Relaxed structures from a DFT study of the In vacancy at the P core of the 30° Shockley partial in InP (F-43m)

They can include metastable forms and reference structures, such as a clean host or a free molecule. Learned potentials proposed many of the starting structures, and made any amorphous part.

The defect in the dipole's cell (In287P288, charge +3), relaxed in r2SCAN:
575
Lattice="22.3452 -20.4671 0.9988 21.172 20.4671 -0.9253 0 0 16.707" pbc="T T T"
P 13.009 9.772 -0.426
P 17.883 6.381 -0.251
In 15.435 10.614 -0.289
In 29.915 10.666 -0.313
P 15.47 13.181 -0.26
P 25.144 6.381 -0.19
In 20.304 7.224 -0.199
In 27.543 7.24 -0.245
P 20.284 9.78 -0.212
P 27.521 9.798 -0.238
In 22.697 10.63 -0.197
P 22.711 13.19 -0.153
In 17.894 14.03 -0.173
In 25.115 14.043 -0.18
In 25.205 3.825 -0.135
P 17.968 16.594 -0.075
P 25.162 16.605 -0.078
In 22.935 0.416 0.025
In 20.395 17.462 -0.046
In 15.757 0.467 0.089
In 28.005 -2.996 0.233
P 32.972 -3.76 0.367
In 13.548 -2.937 0.372
In 11.174 -6.485 0.536
In 32.95 -6.355 0.475
P 11.197 -3.908 0.596
P 8.747 -7.245 0.663
In 6.384 -3.016 0.766
In 35.421 -3.023 0.809
P 6.591 -0.45 0.943
In 4.164 0.444 1.021
P 42.957 -0.445 1.115
P 11.454 0.231 1.09
P 35.723 -0.457 1.189
In 40.564 0.43 1.177
P 4.416 2.991 1.243
In 6.838 3.874 1.268
P 11.734 2.552 1.392
P 6.918 6.411 1.4
In 35.991 3.94 1.478
In 33.556 0.679 1.581
P 35.978 6.472 1.553
In 9.376 7.165 1.573
In 11.796 10.641 1.645
P 33.57 3.16 1.699
P 14.172 6.237 1.716
In 31.144 7.295 1.726
In 14.224 3.637 1.757
P 28.759 6.407 1.842
In 16.609 7.147 1.826
P 16.626 9.723 1.806
P 31.136 9.84 1.758
P 19.164 2.964 1.926
In 28.792 3.856 1.878
P 21.513 6.369 1.895
In 23.922 7.219 1.895
P 23.898 9.776 1.89
In 19.048 10.594 1.874
In 26.304 10.621 1.858
P 19.084 13.161 1.915
P 26.294 13.183 1.905
In 21.499 14.025 1.943
P 26.417 2.97 1.96
In 21.577 3.814 1.958
P 21.567 16.589 2.038
In 23.973 17.465 2.027
P 24.186 -0.441 2.109
P 31.392 -0.434 2.088
In 19.302 0.415 2.114
In 26.581 0.419 2.091
In 21.947 -16.614 2.247
P 16.89 -0.432 2.188
P 19.536 -17.48 2.293
P 22.009 -14.059 2.334
In 24.424 -13.205 2.331
In 22.003 -6.389 2.334
P 21.937 -3.835 2.258
In 17.105 -2.982 2.294
In 24.347 -2.992 2.266
In 17.221 -13.172 2.393
P 17.208 -10.625 2.432
P 24.45 -10.648 2.365
In 19.62 -9.784 2.376
In 26.869 -9.802 2.402
P 19.592 -7.232 2.361
P 26.866 -7.24 2.376
In 29.29 -6.405 2.449
P 14.709 -3.829 2.444
P 29.256 -3.834 2.356
In 31.684 -2.997 2.416
P 31.732 -10.72 2.537
In 14.763 -6.382 2.462
In 12.375 -9.796 2.58
P 12.359 -7.24 2.641
P 34.164 -7.243 2.592
In 9.989 -3.486 2.739
In 7.522 -6.466 2.77
In 36.597 -6.428 2.817
P 7.527 -3.874 2.859
P 36.651 -3.853 2.908
In 39.098 -3.017 3.01
P 3.001 -0.442 3.113
In 7.356 0.573 3.104
P 39.302 -0.452 3.232
In 0.599 0.434 3.158
In 36.945 0.481 3.306
P 8.081 2.955 3.37
P 37.105 3.022 3.562
In 10.639 3.482 3.608
P 10.593 6.13 3.629
In 34.78 7.282 3.667
P 12.995 9.724 3.742
In 32.323 3.95 3.808
P 32.361 6.478 3.806
In 12.977 7.137 3.786
P 15.471 2.89 3.907
P 17.858 6.336 3.925
In 27.537 7.238 3.933
P 27.517 9.791 3.938
In 15.417 10.596 3.882
In 29.918 10.646 3.858
P 15.45 13.171 3.913
P 29.989 3.006 3.983
In 17.897 3.775 3.987
In 25.198 3.823 4.038
P 25.14 6.376 3.982
In 20.279 7.196 3.974
P 20.269 9.756 3.963
In 22.681 10.61 3.981
P 22.696 13.172 4.025
In 17.876 14.02 4
In 25.101 14.024 4.013
P 13.071 -0.486 4.134
P 22.803 2.964 4.051
P 17.94 16.587 4.099
P 25.147 16.587 4.1
In 20.363 17.456 4.131
P 27.786 -0.453 4.205
P 20.568 -0.443 4.179
In 15.49 0.327 4.228
In 22.96 0.414 4.176
In 30.141 0.47 4.152
P 23.131 -17.478 4.335
In 25.547 -16.612 4.336
In 20.719 -2.992 4.338
In 18.354 -16.603 4.391
P 25.624 -14.059 4.423
In 20.806 -13.197 4.427
In 23.232 -9.795 4.449
P 23.215 -7.238 4.43
P 18.319 -3.841 4.378
P 25.577 -3.841 4.372
In 27.996 -3.007 4.419
P 18.392 -14.049 4.475
In 28.043 -13.204 4.481
P 20.817 -10.642 4.463
P 28.086 -10.646 4.502
In 16.005 -9.796 4.532
P 15.98 -7.248 4.526
In 18.384 -6.391 4.451
In 25.632 -6.4 4.452
In 13.546 -2.909 4.547
P 13.598 -10.646 4.635
In 30.522 -9.828 4.603
P 30.529 -7.249 4.558
P 32.974 -3.773 4.567
In 32.95 -6.37 4.658
P 8.738 -7.268 4.842
In 11.146 -6.438 4.761
P 11.155 -3.846 4.886
In 6.377 -3.052 5.009
In 35.422 -3.013 4.998
P 6.585 -0.49 5.214
In 4.161 0.436 5.234
P 42.873 -0.447 5.283
In 40.484 0.433 5.348
P 35.698 -0.443 5.375
P 4.42 2.983 5.418
In 6.853 3.838 5.49
P 6.924 6.385 5.56
In 35.981 3.935 5.686
In 9.39 7.123 5.696
P 11.841 2.798 5.838
P 35.971 6.469 5.754
In 11.796 10.63 5.81
In 33.536 0.679 5.89
P 33.556 3.163 5.898
P 14.22 6.329 5.905
In 31.134 7.288 5.908
P 31.131 9.828 5.931
In 14.254 3.763 5.966
P 28.749 6.402 6.017
In 16.645 7.193 6.002
P 16.641 9.757 5.979
In 19.061 10.609 6.048
In 26.297 10.609 6.036
P 19.17 2.961 6.087
P 26.401 2.965 6.133
In 21.58 3.811 6.126
In 28.774 3.855 6.075
P 21.513 6.365 6.066
In 23.922 7.211 6.071
P 23.893 9.766 6.065
P 19.085 13.172 6.086
P 26.292 13.163 6.086
In 21.497 14.028 6.119
P 16.956 -0.452 6.232
In 19.345 0.412 6.24
P 21.554 16.589 6.207
In 23.958 17.459 6.204
P 24.157 -0.448 6.282
P 31.361 -0.447 6.275
In 26.541 0.414 6.269
In 21.925 -16.61 6.427
P 21.931 -3.84 6.439
In 24.339 -2.998 6.444
In 12.181 0.276 6.393
P 19.511 -17.48 6.473
P 21.996 -14.056 6.511
In 24.41 -13.198 6.51
P 24.441 -10.642 6.541
P 19.585 -7.236 6.544
In 21.997 -6.393 6.515
P 29.246 -3.837 6.539
In 17.118 -2.99 6.467
In 17.214 -13.176 6.58
P 17.203 -10.63 6.619
In 19.615 -9.788 6.558
In 26.862 -9.799 6.581
P 26.859 -7.239 6.554
In 14.785 -6.428 6.629
In 29.285 -6.407 6.627
P 14.741 -3.89 6.571
In 31.675 -3.006 6.615
P 31.738 -10.75 6.687
In 12.383 -9.85 6.738
P 12.39 -7.309 6.778
P 34.163 -7.253 6.768
In 7.521 -6.476 6.953
In 36.591 -6.418 6.995
In 9.901 -3.105 7.022
P 7.517 -3.929 7.07
P 36.638 -3.842 7.101
In 39.087 -3.012 7.193
P 2.937 -0.445 7.274
In 0.553 0.439 7.303
In 7.688 0.46 7.343
P 39.277 -0.449 7.425
In 36.904 0.464 7.552
P 8.084 2.977 7.572
P 9.95 -0.618 7.74
P 37.093 3.014 7.759
In 10.574 3.728 7.832
P 10.58 6.304 7.843
In 34.764 7.296 7.87
P 13.008 9.776 7.923
In 32.317 3.956 8.02
P 32.346 6.489 7.986
In 13 7.203 7.968
In 29.909 10.634 8.036
P 15.556 2.958 8.078
P 17.893 6.378 8.101
In 27.538 7.226 8.119
P 20.283 9.777 8.139
P 27.513 9.778 8.116
In 15.434 10.623 8.056
P 15.465 13.191 8.085
P 22.804 2.964 8.228
P 29.978 3.003 8.156
In 17.966 3.826 8.162
In 25.203 3.817 8.225
P 25.139 6.371 8.161
In 20.31 7.22 8.151
In 22.695 10.622 8.158
P 22.699 13.179 8.2
In 17.89 14.033 8.177
In 25.102 14.028 8.183
In 15.874 0.424 8.344
In 30.094 0.46 8.324
P 17.959 16.595 8.27
P 25.129 16.585 8.275
In 20.381 17.464 8.312
P 13.54 -0.509 8.399
P 27.735 -0.453 8.368
P 20.553 -0.436 8.358
In 22.951 0.412 8.363
P 23.122 -17.476 8.502
In 25.541 -16.603 8.505
In 20.717 -2.985 8.519
In 18.333 -16.605 8.578
P 25.626 -14.052 8.59
In 20.799 -13.198 8.61
In 28.054 -13.214 8.648
P 20.814 -10.643 8.644
In 23.228 -9.796 8.63
P 23.21 -7.24 8.61
In 18.378 -6.392 8.637
In 25.626 -6.399 8.631
P 18.317 -3.84 8.562
P 25.565 -3.843 8.551
In 27.981 -3 8.601
P 18.387 -14.05 8.66
P 28.089 -10.654 8.67
In 15.996 -9.798 8.723
P 30.532 -7.255 8.724
P 15.974 -7.25 8.724
P 32.981 -3.77 8.747
In 13.571 -3.046 8.664
P 13.581 -10.624 8.84
In 30.525 -9.835 8.755
In 32.95 -6.36 8.831
In 11.179 -6.561 8.892
P 11.242 -4.048 8.924
P 8.744 -7.291 9.014
In 6.341 -3.007 9.157
In 35.422 -2.939 9.19
P 6.386 -0.446 9.311
In 4.056 0.481 9.391
P 42.923 -0.442 9.476
In 40.531 0.428 9.512
P 35.598 -0.39 9.583
P 4.402 3.013 9.593
In 6.852 3.85 9.647
P 6.918 6.402 9.748
In 35.925 3.907 9.879
P 35.971 6.451 9.934
In 9.358 7.218 9.896
P 9.986 -0.618 9.988
P 11.906 2.948 9.96
In 11.8 10.665 9.991
P 33.521 3.134 10.061
In 14.324 3.835 10.126
P 14.255 6.389 10.075
In 31.134 7.308 10.09
P 31.131 9.85 10.116
P 21.531 6.38 10.247
P 28.757 6.395 10.202
In 16.679 7.233 10.176
P 16.661 9.791 10.155
P 23.91 9.783 10.243
In 19.082 10.633 10.226
In 26.314 10.633 10.211
In 12.268 0.446 10.339
P 19.196 2.977 10.273
P 26.418 2.968 10.32
In 21.603 3.826 10.309
In 28.806 3.839 10.277
In 23.939 7.226 10.251
P 19.101 13.193 10.267
P 26.316 13.189 10.253
In 21.515 14.045 10.298
P 31.264 -0.46 10.383
P 21.576 16.604 10.393
In 23.986 17.475 10.386
P 17.003 -0.431 10.483
P 24.155 -0.442 10.475
In 19.391 0.429 10.457
In 26.548 0.415 10.46
P 19.516 -17.483 10.644
In 21.924 -16.612 10.6
P 21.927 -3.835 10.621
In 17.126 -2.981 10.65
In 24.337 -2.993 10.626
P 22.001 -14.058 10.686
In 24.416 -13.203 10.686
P 24.444 -10.647 10.717
In 19.614 -9.787 10.739
P 19.586 -7.234 10.726
P 26.855 -7.246 10.727
In 21.997 -6.39 10.696
P 29.231 -3.854 10.71
In 33.503 0.667 10.689
In 17.206 -13.179 10.765
P 17.203 -10.628 10.805
In 26.864 -9.803 10.751
In 14.768 -6.409 10.818
In 29.28 -6.417 10.795
P 14.737 -3.861 10.772
In 31.643 -2.972 10.762
P 31.73 -10.68 10.875
P 34.169 -7.225 10.946
In 9.984 -3.062 10.889
In 12.374 -9.796 10.955
P 12.363 -7.246 11.017
In 7.54 -6.423 11.104
In 36.602 -6.407 11.163
P 7.583 -3.87 11.18
In 7.848 0.444 11.207
P 36.665 -3.842 11.256
In 39.112 -3.012 11.367
P 2.983 -0.434 11.498
In 0.59 0.439 11.523
P 39.363 -0.461 11.591
In 36.978 0.383 11.664
P 8.141 2.955 11.705
P 37.099 2.962 11.918
In 10.598 3.789 11.961
P 10.585 6.355 12.005
In 34.772 7.302 12.036
In 13.01 7.231 12.137
P 13.015 9.799 12.098
In 32.375 4.002 12.18
P 32.348 6.528 12.171
In 15.442 10.637 12.233
In 29.926 10.685 12.215
P 15.557 2.989 12.253
P 30.039 2.973 12.34
In 17.978 3.836 12.342
P 17.904 6.39 12.277
P 25.153 6.385 12.342
In 20.321 7.233 12.329
In 27.551 7.251 12.293
P 20.299 9.792 12.317
P 27.531 9.809 12.294
In 22.712 10.642 12.334
P 15.469 13.201 12.261
P 22.815 2.973 12.413
In 25.213 3.828 12.403
P 22.732 13.204 12.377
In 17.894 14.039 12.357
In 25.141 14.064 12.353
P 25.221 16.628 12.443
P 13.367 -0.457 12.458
In 30.123 0.396 12.513
In 15.761 0.452 12.52
P 17.962 16.599 12.457
In 20.384 17.464 12.491
P 27.741 -0.457 12.571
P 20.562 -0.429 12.576
In 22.962 0.421 12.562
P 23.123 -17.472 12.68
In 18.321 -16.62 12.746
In 25.538 -16.601 12.681
P 18.317 -3.828 12.749
P 25.565 -3.847 12.729
In 20.722 -2.98 12.704
P 18.394 -14.062 12.833
P 25.626 -14.049 12.775
In 20.803 -13.204 12.785
In 28.046 -13.19 12.822
P 20.818 -10.647 12.82
P 28.09 -10.634 12.849
In 23.233 -9.799 12.806
P 23.213 -7.242 12.787
In 18.382 -6.382 12.816
In 25.63 -6.403 12.808
In 13.506 -2.992 12.825
In 27.981 -3.005 12.773
In 16.004 -9.773 12.904
In 30.521 -9.8 12.949
P 15.972 -7.22 12.911
P 30.537 -7.226 12.905
P 32.993 -3.737 12.901
P 13.6 -10.622 13.013
In 32.955 -6.328 13.005
In 11.118 -6.302 13.07
P 11.074 -3.699 13.114
P 8.747 -7.225 13.187
In 6.46 -2.965 13.301
In 35.46 -2.985 13.353
P 6.795 -0.409 13.432
In 4.33 0.438 13.519
In 33.598 0.661 13.497
P 42.917 -0.445 13.666
In 40.53 0.43 13.71
P 4.434 2.993 13.749
P 35.84 -0.475 13.796
In 6.855 3.853 13.757
P 6.926 6.405 13.901
In 35.96 3.919 14.016
P 11.878 3.015 14.103
P 35.985 6.461 14.099
In 9.361 7.219 14.074
P 33.577 3.11 14.231
In 11.801 10.661 14.172
In 14.309 3.862 14.288
P 14.252 6.408 14.25
In 16.681 7.239 14.35
In 31.137 7.323 14.271
P 16.662 9.796 14.332
P 31.134 9.867 14.294
In 12.219 0.522 14.439
In 28.813 3.844 14.401
P 21.528 6.381 14.428
P 28.762 6.403 14.374
In 23.937 7.234 14.426
P 23.917 9.795 14.421
In 19.084 10.635 14.401
In 26.323 10.654 14.387
P 19.107 13.195 14.443
P 26.338 13.219 14.435
P 19.184 2.975 14.455
P 26.426 2.973 14.497
In 21.596 3.824 14.488
In 21.522 14.049 14.468
In 24.01 17.478 14.537
P 31.494 -0.377 14.594
In 19.316 0.424 14.638
In 26.557 0.419 14.648
P 21.596 16.609 14.562
P 16.892 -0.42 14.671
P 24.166 -0.441 14.667
P 19.522 -17.481 14.818
In 21.932 -16.613 14.779
P 21.934 -3.834 14.801
In 17.1 -2.97 14.82
In 24.344 -2.993 14.804
P 22.007 -14.058 14.865
In 17.218 -13.173 14.93
In 24.42 -13.198 14.866
P 24.451 -10.642 14.896
In 19.622 -9.784 14.913
In 26.871 -9.794 14.934
P 19.59 -7.231 14.902
P 26.87 -7.234 14.906
In 22.002 -6.389 14.872
P 14.686 -3.791 14.946
P 29.265 -3.825 14.881
In 31.678 -2.92 14.92
P 17.211 -10.624 14.977
In 14.763 -6.356 14.997
In 29.295 -6.393 14.977
P 31.731 -10.678 15.056
In 12.372 -9.769 15.089
P 12.355 -7.207 15.108
P 34.169 -7.227 15.12
In 7.568 -6.383 15.294
In 9.999 -2.874 15.339
In 36.606 -6.428 15.351
P 36.669 -3.865 15.445
P 7.621 -3.809 15.39
In 39.108 -3.011 15.551
P 3.062 -0.428 15.588
In 7.831 0.532 15.628
In 0.643 0.434 15.663
P 39.36 -0.458 15.8
P 10.246 -0.28 15.854
In 37.002 0.464 15.855
P 8.054 3.05 15.883
P 37.122 3.011 16.087
In 10.527 3.766 16.116
P 10.573 6.328 16.187
In 34.771 7.317 16.189
In 32.357 3.949 16.293
P 32.363 6.487 16.335
In 12.997 7.197 16.326
P 15.542 2.977 16.407
P 30.014 3.01 16.51
In 17.964 3.832 16.523
In 30.188 0.464 16.621
P 22.805 2.969 16.59
P 13.293 -0.367 16.672
P 20.527 -0.432 16.742
P 27.817 -0.442 16.733
In 25.564 -16.616 16.847
P 23.144 -17.477 16.854
In 18.357 -16.605 16.923
P 25.635 -14.062 16.947
P 18.302 -3.827 16.912
P 25.587 -3.836 16.904
In 20.709 -2.982 16.874
P 18.403 -14.051 17.005
In 20.812 -13.197 16.96
In 28.058 -13.213 16.993
P 28.092 -10.652 17.028
P 20.826 -10.642 16.995
In 23.24 -9.793 16.983
P 23.224 -7.237 16.962
In 18.375 -6.381 16.986
In 25.64 -6.394 16.983
In 15.996 -9.774 17.065
In 30.523 -9.822 17.138
P 15.962 -7.22 17.07
P 30.532 -7.243 17.087
P 13.58 -10.599 17.169
